Computed values

DFT-HSE06 gives interstitial H in amorphous In-Si oxide (In:Si = 14:1) (152-atom sample no. 6, Fermi level at the conduction band minimum, against ½H2) (remark: a learned potential made the glass; not checked against measurements) a formation energy at the most stable site (charge +1) of -1.70 eV and a formation energy at the most stable site (charge -1, counting only the hydride at -1) of 1.33 eV.

HSE06 (relaxed in HSE06) gives amorphous indium hafnium oxide (In:Hf = 5:1 in atomic ratio) with interstitial hydrogen (155-atom sample no. 3, Fermi level at the conduction band minimum, against ½H2) (remark: a learned potential made the glass; not checked against measurements; includes a lasting rearrangement of the glass) a formation energy at the most stable site (charge -1, as a hydroxyl beside two trapped electrons) of 0.38 eV.

DD-PBE0 predicts that amorphous tin zinc oxide (Sn:Zn = 1:2 in atomic ratio) with interstitial hydrogen (154-atom sample no. 3, Fermi level at the conduction band minimum, against ½H2) (remark: a learned potential made the glass; not checked against measurements) has a formation energy at the most stable site (charge +1) of -0.64 eV and a formation energy at the most stable site (charge -1, counting only the hydride at -1) of 0.18 eV.

DD-PBE0 predicts that amorphous indium gallium oxide (In:Ga = 3:1 in atomic ratio) with interstitial hydrogen (180-atom sample no. 4, Fermi level at the conduction band minimum, against ½H2) (remark: a learned potential made the glass; not checked against measurements; corrected for the glass's own relaxation) has a formation energy at the most stable site (charge +1) of -0.94 eV.

HISS predicts that O vacancy in amorphous In–Ga–Zn–O with a cation ratio In:Ga:Zn of 1:1:2 (162-atom sample no. 1, Fermi level at the conduction band minimum, against ½O2) (remark: a learned potential made the glass; not checked against measurements; corrected for the glass's own relaxation) has a formation energy at the most stable site (charge +2) of 3.39 eV.

DD-PBE0 predicts that O vacancy in amorphous In–Ga–Zn–O with a cation ratio In:Ga:Zn of 2:3:1 (174-atom sample no. 2, Fermi level at the conduction band minimum, against ½O2) (remark: a learned potential made the glass; not checked against measurements; corrected for the glass's own relaxation) has a formation energy at the most stable site (charge +2) of 2.62 eV.